Fr2K4I4BrCl (Cm) | AM05 (remark: doubtful: it includes the strain energy of another functional's geometry) | excess enthalpy over a mechanical mixture of Cm FrK2I2Br and Cm FrK2I2Cl: 0.826 meV/atom